Simulation summary

crystal, system, method, remark, mean Born effective charge of Mg [e], mean Born effective charge of Hf [e], mean Born effective charge of O [e]
t-HfO2:Mg (P42/nmc) with 3.12% Mg on the cation sublattice and 1.56% charge-compensating V_O on the O sublattice, "epitaxial constraint: polar phase (111), biaxial strain +1%, orientation of lowest energy for this phase, 1 SQS, Hf31MgO63", r2SCAN+rVV10, "the tetragonal cell is distorted, and is tetragonal only on average", 2.30, 5.17, -2.58